tetragonal Sr₂YCu₃O₆ in P4/mmm, (101) face, 10.7 Å film | r2SCAN meta-GGA (remark: doubtful) | average DOS within approximately ±0.2 eV of the Fermi level 0.266 states/eV per atom
Sr2GaSbP in P21/m, (100) surface, 13.9 Å film | HSE06 hybrid DFT | average DOS within approximately ±0.2 eV of the Fermi level 0.311 states/eV per atom
hexagonal AuBi in P6₃/mmc, (101̄0) face, 7.9 Å film | HSE06 hybrid DFT (remark: doubtful) | average DOS within approximately ±0.2 eV of the Fermi level 0.240 states/eV per atom
TaMoFe₄, film with its surfaces parallel to the (101̄0) planes, about 8 Å thick, with Ru for the outermost Fe | r2SCAN meta-GGA (remark: doubtful) | average DOS within approximately ±0.2 eV of the Fermi level 1.073 states/eV per atom | spin polarization around the Fermi energy -4.06 % | largest atomic spin magnetic moment 2.602 Bohr magnetons
tetragonal magnesium silicide in P4/nmm, (100) face, 10.3 Å film | mBEEF | average DOS within approximately ±0.2 eV of the Fermi level 0.272 states/eV per atom
tetragonal TiTa in P4/nmm, (001) face, 6.4 Å film | DFT-LDA | average DOS within approximately ±0.2 eV of the Fermi level 1.191 states/eV per atom
tetragonal vanadium monoboride in I4₁/amd, (110) face, 6.3 Å film | MS-PBEl | average DOS within approximately ±0.2 eV of the Fermi level 0.476 states/eV per atom
RhCuSe4 in P2/m, (100) surface, 9.6 Å film | r2SCAN meta-GGA | average DOS within approximately ±0.2 eV of the Fermi level 0.606 states/eV per atom
ZrPdIn2 in Cmcm | r2SCAN meta-GGA | average DOS within approximately ±0.2 eV of the Fermi level 0.546 states/eV per atom
hexagonal Cu₂Sn₃ in P6₃/mmc | DFT-LDA | average DOS within approximately ±0.2 eV of the Fermi level 0.411 states/eV per atom
AuSn4Sb2 in C2/m, (100) surface, 17.8 Å film | MVS (remark: doubtful) | average DOS within approximately ±0.2 eV of the Fermi level 0.409 states/eV per atom
tetragonal Zr₄RuRh in P4/mmm, (101) face, 12.5 Å film | DFT (PBEsol) | average DOS within approximately ±0.2 eV of the Fermi level 0.852 states/eV per atom
orthorhombic Mn₂Co₃Al in Cmmm, (100) face, 7.9 Å film | DFT-LDA | average DOS within approximately ±0.2 eV of the Fermi level 0.961 states/eV per atom | spin polarization around the Fermi energy 13.40 % | largest atomic spin magnetic moment 3.073 Bohr magnetons
tetragonal Sc₂TaNbGe₂ in P4̄m2, (001) face, 14.7 Å film | vdW-DF-C09 | average DOS within approximately ±0.2 eV of the Fermi level 0.892 states/eV per atom
orthorhombic Ti₅In₆ in Immm, (001) face, 6.6 Å film | DFT (PBEsol) | average DOS within approximately ±0.2 eV of the Fermi level 1.385 states/eV per atom
trigonal Fe₂Ga₃ in P3̄m1, (0001) face, 4.9 Å film | r2SCAN meta-GGA | average DOS within approximately ±0.2 eV of the Fermi level 0.641 states/eV per atom | spin polarization around the Fermi energy -63.92 % | largest atomic spin magnetic moment 2.284 Bohr magnetons